DFT results

With PBEsol, we obtain for niobium atoms randomly occupying molybdenum lattice sites in Mo (molybdenum) (space group No. 229) (25.0 defects per 100 lattice sites) a typical Nb–Nb NN distance of 2.77 Å, a typical nearest-neighbor distance from Nb to Mo of 2.72 Å and a typical Mo–Mo NN distance of 2.69 Å.